Calculated properties

## the aqueous equilibrium [Al(OH)2(H2O)3]⁺ ⇌ [Al(OH)3(H2O)2] + H⁺
LC-ωPBE-D3(BJ)/SMD//B3LYP-D4 with no outer waters and a literature proton hydration energy results
remark: the same calculation in ωB97M-V/SMD missed its lab check; the method's mean absolute error on like measurements is 4.1 log units
pKa at 25 °C: 3.2

## aqueous-phase conversion of [Ru(C₂H₆O₇P₂)(H₂O)₄]⁺ to [Ru(C₂H₅O₇P₂)(H₂O)₄] with release of H⁺, ligand, in any protonation state: 1-hydroxyethane-1,1-diphosphonate
LC-ωPBE-D3(BJ)/SMD//B3LYP-D4 with no outer waters and a literature proton hydration energy results
remark: the same calculation in ωB97M-V/SMD missed its lab check; the method's mean absolute error on like measurements is 4.1 log units
pKa at 25 °C: 1.5

## [WO₂(H₂PO₄)(OH)(H₂O)₂] = [WO₂(HPO₄)(OH)(H₂O)₂]⁻ + H⁺ in aqueous solution, ligand, in any protonation state: phosphate
PBE0-D3(BJ)/SMD//B3LYP-D4 with no outer waters and a literature proton hydration energy results
remark: the same calculation in ωB97M-V/SMD missed its lab check; the method's mean absolute error on like measurements is 4.1 log units
pKa at 25 °C: -0.1

## the aqueous equilibrium [Au(OH)(H2O)] ⇌ [Au(OH)2]⁻ + H⁺
r2SCAN-D4/SMD//B3LYP-D4 with no outer waters and a literature proton hydration energy results
remark: the same calculation in ωB97M-V/SMD missed its lab check; the method's mean absolute error on like measurements is 4.0 log units
pKa at 25 °C: 6.3